Computed values

r2SCAN run on cubic Zr7Te [#225], Br_Te center, sublattice concentration 1/4 finished: substitution energy = 2.1 eV
rev-vdW-DF2 run on monoclinic Ca2CuGe2 [#12], Ta_Ca center (11-fold site), sublattice concentration 1/12 (remark: doubtful: it includes the strain energy of another functional's geometry) finished: substitution energy = 2.5 eV